Computed values

crystal  space group  case  functional  remark  step in an electron's potential energy across the fault (going towards the cation face) [eV]
BAs  F-43m  intrinsic SF on (111), compressed by 3% perpendicular to the plane, with the work term for that constant stress included  LDA on r2SCAN geometries  -  -0.084
GaP  F-43m  (111) extrinsic stacking fault  HSE06 on r2SCAN geometries  -  0.000
InAs  F-43m  (111) CTB, rotation twin, +2% biaxial in-plane strain (tension positive)  HSE06 on r2SCAN geometries  the cell has little or no gap  0.022
ZnTe  F-43m  intrinsic SF on (111)  HSE06 on r2SCAN geometries  -  -0.014
BeSe  F-43m  three-layer twin on (111), both boundaries taken together  PBEsol on r2SCAN geometries  -  -0.015
InN  P6_3mc  I1-type BSF on (0001), εxx = εyy = −2%, with x and y in the plane  LDA on r2SCAN geometries  -  -0.058
AlSb  F-43m  intrinsic SF on (111), εxx = εyy = −2%, with x and y in the plane  LDA on r2SCAN geometries  -  0.000
SiC  F-43m  (111) CTB, rotational twin  HSE06 on r2SCAN geometries  -  0.130
InSb  F-43m  (111) CTB, rotation-type twin, normal tensile strain ε⊥ = 3%, enthalpy at the fixed stress of that strain  PBEsol on r2SCAN geometries  -  -0.004
ZnS  F-43m  coherent twin boundary on (111), a rotation twin, under 3% compressive strain along the plane's normal, counting the work against that constant stress  PBEsol on r2SCAN geometries  -  0.012
BN  F-43m  intrinsic SF on (111), 3% tensile strain normal to the plane, including the work done against the constant normal stress  LDA on r2SCAN geometries  -  0.069
BeO  P6_3mc  I2 stacking fault on (0001), compressed by 3% perpendicular to the plane, with the work term for that constant stress included  HSE06 on r2SCAN geometries  -  -0.367
GaAs  F-43m  intrinsic SF on (111), 3% tensile strain normal to the plane, including the work done against the constant normal stress  LDA on r2SCAN geometries  -  -0.008
GaSb  F-43m  intrinsic SF on (111), 3% tensile strain normal to the plane, including the work done against the constant normal stress  LDA on r2SCAN geometries  -  -0.024
ZnO  P6_3mc  (0001) I3 (T2) stacking fault  LDA on r2SCAN geometries  -  -0.144
GaN  P63mc  I1 stacking fault on (0001), under 2% tensile biaxial strain in the plane  LDA on r2SCAN geometries  -  -0.117